Compound & Symmetry & System & Method & Remark & ω_max(Γ) [1/cm] \\
\hline
Ba2ZrTiO6 & Fm-3m, cubic & ε = +1.5% along [110], all other strain components zero & rigid-ion Morse (force field) & without LO-TO splitting & 834 \\